| crystal | space group | system | theory | remark | result |
|---|---|---|---|---|---|
| 4-atom cobalt cluster adsorbed on the α-cristobalite SiO₂(101) surface bearing 2.4 trimethylsiloxy and 2.4 OH groups per nm² | - | lowest-energy structure found, unreacted with the surface | r²SCAN+rVV10 | this method missed its lab check; may include a change of the surface itself; an atom lies within the surface; rests on an intact structure that is metastable against reacting with the surface; the reference is hcp Co, though this method puts fcc lower | ΔE per atom relative to bulk metal 2.56 eV |
| ordered Mg₀.₁₂₅Zn₀.₈₇₅Se | F4̄3m, no. 216 | Au_Mg, ordered alloy | DD-RSH-CAM | this method missed its lab check | maximum stable charge state 1 e; lowest stable charge state -1 e |